Q: What does LAK give for InGaAl2B2Sb6 in C2 (remark: doubtful: it includes the strain energy of another functional's geometry)?
A: The InAlBSb₃–GaAlBSb₃ mixing energy (Imm2 endmembers as reference) is 5.690 meV/atom.

Task: estimate the MACE-MPA-0 (machine-learned potential) result for an Ag-for-Pd substitution (AgPd) (site 2 of 2) in trigonal Ca₂Pd in P31m, trigonal (1 in 9).
Answer: substitution energy 0.8 eV

Q: What does hybrid DFT (HSE06) give for MnPt4Co2Ni2 in Immm (remark: doubtful: it includes the strain energy of another functional's geometry)?
A: The MnPt₄Ni₄–MnPt₄Co₄ mixing energy (I4/mmm endmembers as reference) is -25.26 meV/atom.

Q: What does DFT (r2SCAN) give for Ta2CuAl5 in P4/mmm?
A: The lattice parameter a is 3.805 Å and the c lattice constant is 8.545 Å.

Task: estimate the PBEsol+DMFT result for orthorhombic CoPt₃Cu₂ in Pmm2, orthorhombic.
Answer: largest screened d-shell local moment in the paramagnetic phase 1.523 μ_B, largest instantaneous d-shell magnetic moment 1.847 μ_B and quasiparticle mass enhancement 2.891

Task: estimate the DFT-PBEsol result for rhombohedral ordered Cd₀.₇₅Zn₀.₂₅S₀.₇₅Te₀.₂₅ in R3m, rhombohedral.
Answer: directional harmonic mean hole mass ⟨1/mh*⟩⁻¹ 0.240 m0, isotropic shear modulus μ (Hill approximation) 18.25 GPa, modulus of elasticity (Hill average) 49.58 GPa, C11 85.63 GPa and C12 44.18 GPa

Task: estimate the DFT (r2SCAN) result for the (0001) surface of Mg3Bi2 in R-3c (11.5 Å film).
Answer: ⟨dNN⟩ 2.874 Å, extent of the slab's atomic coordinates along the surface normal 11.60 Å and separation of the closest pair of atoms 2.791 Å

Task: estimate the hybrid DFT (HSE06) result for a slab model of the (110) surface of TiV₂ (about 9 Å thick, with Zr for the outermost Ti).
Answer: work function 4.3 eV

Task: estimate the DFT-PBEsol result for orthorhombic RbAuS₂ in Cmcm, orthorhombic.
Answer: cell volume per atom 34 Å³/atom

Q: What does DFT (LDA) give for rhombohedral ordered InP₀.₁₂₅As₀.₈₇₅ in R3m, rhombohedral (remark: doubtful: it includes the strain energy of another functional's geometry)?
A: The formation enthalpy is -0.2 eV atom⁻¹.

Experiment gives undoped Cu2CdSnSe4 (stannite, I-42m) a band gap of 0.9 eV (298 K).
Task: estimate the DFT (r2SCAN) result for Ge substituting for Sn in stannite Cu2CdSnSe4 in I-42m (1 in 4).
Answer: calculated largest Eg near the Fermi energy 0.334 eV and calculated gap between the highest occupied and lowest unoccupied levels 0.000 eV

Task: estimate the hybrid DFT (HSE06) result for the (001) surface plane of monoclinic Mn₂VS₄ in C2/m, monoclinic (15.6 Å film).
Answer: electronic DOS in a window of about ±0.2 eV centered on the Fermi energy 0.237 states/eV per atom, electron spin polarization in an energy window around EF 95.95 % and largest single-site spin moment (m_max) 3.861 μ_B